Calculated properties

hexagonal Ni3Fe [P6_3/mmc], (0001) face / r2SCAN meta-GGA / surface formation energy: 2.20 J/m2
orthorhombic CuLuO3 [Cmc2_1], (110) face / r²SCAN+U / surface formation energy: 1.04 J/m2
cubic BeMgSi [F-43m], (110) face / r2SCAN meta-GGA / surface formation energy: 1.18 J/m2
tetragonal Mn2Cr3 [I4/mmm], (103) face / r²SCAN+rVV10 / surface formation energy: 2.54 J/m2
SmTc2Si2 [I4/mmm], (116) surface / r2SCAN meta-GGA / surface formation energy: 1.78 J/m2
chalcopyrite SnCdSb2, (103) face / r²SCAN+rVV10 / surface formation energy: 0.62 J/m2
orthorhombic lanthana [Pnma], (111) face / r2SCAN meta-GGA / surface formation energy: 0.82 J/m2
orthorhombic Co2Hf2H [Cmce], (010) face / DFT (PBEsol) / surface formation energy: 1.47 J/m2
elpasolite EuKCs2F6, (100) face / r²SCAN+rVV10 / surface formation energy: 0.40 J/m2
orthorhombic HgNaAs [Pnma], (210) face / r²SCAN+rVV10 / surface formation energy: 0.49 J/m2
Co3NiAlSi3 [P21], (10-4) surface, no spin / r2SCAN meta-GGA / surface formation energy: 2.26 J/m2
Pt2In3Al2 [Immm], (071) surface / r2SCAN meta-GGA / surface formation energy: 0.92 J/m2
orthorhombic Zr6O2N [Pnnm], (112) face / r2SCAN meta-GGA / surface formation energy: 1.84 J/m2
orthorhombic FeCdO3 [Pnma], (001) face / r2SCAN meta-GGA / surface formation energy: 0.88 J/m2
orthorhombic Zn3Pr [Pnma], (210) face / r2SCAN meta-GGA / surface formation energy: 1.06 J/m2
orthorhombic pentacalcium trialuminate [Cmc2_1], (021) face / r2SCAN meta-GGA (remark: perhaps lowered by a distortion) / surface formation energy: 1.36 J/m2
orthorhombic SZO [Imma], (001) face / r2SCAN meta-GGA / surface formation energy: 1.39 J/m2
β-tellurium trioxide, (01-12) face / r²SCAN+rVV10 / surface formation energy: 1.58 J/m2
Mn2Ni4Al3 [I4/mmm], (001) surface / r2SCAN meta-GGA / surface formation energy: 1.57 J/m2
monoclinic Co4CrTi3Si4 [Pm], (20-1) face / DFT (PBEsol) / surface formation energy: 2.71 J/m2
NaBaTaReO6 [P63mc], (0001) surface / r2SCAN meta-GGA (remark: may be polar) / surface formation energy: 1.49 J/m2
hexagonal Ni6FeB3 [P6_3mc], (10-11) face / DFT (PBEsol) / surface formation energy: 2.65 J/m2
tetragonal MoAu2O6 [P4_2/mnm], (110) face / r2SCAN meta-GGA (remark: perhaps lowered by a distortion) / surface formation energy: 0.22 J/m2
orthorhombic VAl2O4 [Imma], (121) face / r2SCAN meta-GGA (remark: may be polar) / surface formation energy: 1.67 J/m2